Simulation summary

Formula, Space group, System, Functional, Computed minimum direct band gap [eV]
BaSO4, Pnma, "(100) surface, 4.4 Å film", HSE06, 6.580